{"formula": "ordered AlP0.5As0.5", "sg": "R3m, No. 160", "xc": "PET-MAD-S 1.6 (machine-learned potential)", "c44 [GPa]": 38.16}
{"formula": "Si3C2Ge", "sg": "Cmc21", "xc": "PET-MAD-S 1.6 (machine-learned potential)", "formation energy per atom [eV atom⁻¹]": 0.13}